1. LaAuSb2 (P4/nmm): vdW-DF-cx longitudinal speed of sound 3.52 km/s, transverse speed of sound 1.84 km/s, Debye temperature 207 K